First-principles data

An O atom (in C6H17N2OZr; bonded to H and Zr, and to La of the surface; accepting an H bond from O) of the adsorbed product of the step O-Zr(NEtMe)3* + H2O → O-Zr(NEtMe)2(OH)* + HNEtMe (earlier: Zr(NEtMe)4 binds at O-H and loses NEtMe as HNEtMe) on (0001)-oriented hexagonal La$_{2}$O$_{3}$ with a hydroxylated surface carrying 10.0 OH sites per nm² (adsorbate coverage of 0.83 per nm²) was studied in r²SCAN ΔSCF on r²SCAN+rVV10 geometries (remark: its lab check passed, but had no case like this; one of several forms of this termination; the surface is metastable, as it has a lower form; the substrate's O line converged slowly; the product may have lower forms; a little less sure, as it converged slowly), where its core-level O 1s binding-energy shift (relative to the substrate's own line) equals 2.97 eV and its final-state (screening) part of the O 1s shift (relative to the substrate's own line) equals 1.40 eV. Li on Mg's site next to a vacancy of O in MgO (space group Fm-3m) (charge -1, atom: O with 5 Mg at 2.04 to 2.08 Å and 1 Li at 2.17 Å, 2.2 Å from the defect) was studied in HSE06 ΔSCF on r²SCAN geometries (remark: such values missed their lab check), where its core-level O 1s binding-energy shift (relative to the perfect crystal) equals -0.83 eV. An O atom (neighbours Ga at 1.77 Å (which has 4 O), Zn at 1.89 Å (3 O), Zn at 1.97 Å (4 O); 2.94 Å from the defect) at an O vacancy (charge +2; the missing O was bonded to 3 Ga; nearest metals Ga at 2.3 Å, Ga at 2.3 Å, Ga at 2.9 Å, Zn at 3.0 Å and Ga at 3.0 Å) in amorphous In-Ga-Zn oxide (In:Ga:Zn = 1:4:1) was studied in LAK ΔSCF on r²SCAN geometries (remark: not checked against measurements; a learned potential made the glass; includes a lasting rearrangement of the glass; without the cell's charged background, about 0.2 eV higher per unit of positive charge), where its core-level O 1s binding-energy shift (relative to its element's mean in the defect-free film) equals 0.23 eV. The O atom (of those within 4 Å) whose 1s level changes most at an O vacancy holding one H (charge -1; with two electrons trapped on metals) in amorphous oxide of In and Ga in the atomic ratio 1:5 was studied in HSE06 ΔSCF on r²SCAN geometries (remark: not checked against measurements; a learned potential made the glass; without the cell's charged background, about 0.2 eV higher per unit of positive charge; some sites may ionize in a larger cell; some sites aren't minima in HSE06; some sites include a lasting rearrangement of the glass; most sites are probably less stable than at charge +1), where its core-level O 1s binding-energy shift (relative to its element's mean in the defect-free film, mean over 29 sites) equals -0.42 eV, its core-level O 1s binding-energy shift (relative to its element's mean in the defect-free film, lowest of 29 sites) equals -1.45 eV, its core-level O 1s binding-energy shift (relative to its element's mean in the defect-free film, highest of 29 sites) equals 0.99 eV, its core-level O 1s binding-energy shift (relative to its element's mean in the defect-free film, mean over the 12 sites where it's bonded to 3 Ga) equals -0.13 eV and its core-level O 1s binding-energy shift (relative to its element's mean in the defect-free film, mean over the 10 sites where it's bonded to 1 In and 2 Ga) equals -0.62 eV. An O atom (in a molecule with no bond to the surface; bonded to H and P; donating an H bond to O; one of 2 alike) of intact adsorbed BuPO3H2 on low-cristobalite SiO$_{2}$ (101) facet carrying trimethylsilyloxy groups at 2.4/nm² and OH at 2.4/nm² (adsorbate coverage of 0.61 per nm²) was studied in HSE06 ΔSCF on r²SCAN+rVV10 geometries (remark: not checked against measurements; one of several forms of this termination), where its core-level O 1s binding-energy shift (relative to O bonded to H and P in gaseous BuPO3H2) equals -1.68 eV. An O atom (bonded to 2 Al at 1.74 to 1.82 Å and 1 Ga at 1.83 Å; 4.8 Å from the defect's centre; 0.2 Å into the amorphous Al2O3 from the interface) at an O vacancy (charge 0; 0.2 Å into the amorphous InGa3Zn2O8 from the interface) in a stack of amorphous Al2O3 on amorphous InGa3Zn2O8 was studied in r²SCAN ΔSCF on HSE06 geometries (remark: atoms' shifts narrowly missed their lab check; one small model of the interface), where its core-level O 1s binding-energy shift (relative to the mean line inside the amorphous Al2O3 without the defect) equals -0.01 eV. An O atom (neighbours Ga at 1.87 Å (which has 4 O), In at 2.07 Å (5 O), In at 2.24 Å (6 O); 1.81 Å from the defect) at an O vacancy (charge +2; the missing O was bonded to 2 In and 1 Ga; nearest metals Ga at 2.1 Å, In at 2.3 Å, In at 3.2 Å, In at 3.2 Å and Zn at 4.0 Å) in reduced-density amorphous InGaZnO$_{4}$ (ρ = 4.75 g cm⁻³) was studied in LAK ΔSCF on r²SCAN geometries (remark: not checked against measurements; a learned potential made the glass; includes a lasting rearrangement of the glass; without the cell's charged background, about 0.2 eV higher per unit of positive charge), where its core-level O 1s binding-energy shift (relative to its element's mean in the defect-free film) equals 0.40 eV. Within HSE06 ΔSCF on r²SCAN geometries, an O atom (neighbours Ga at 1.81 Å (which has 4 O), In at 2.11 Å (6 O), In at 2.15 Å (5 O)) in amorphous In-Ga-Zn oxide (In:Ga:Zn = 2:3:1) (defect-free, quenched sample 8) (remark: not checked against measurements; a learned potential made the glass) is found to have a core-level O 1s binding-energy shift (relative to its element's mean in the defect-free film) of 0.12 eV.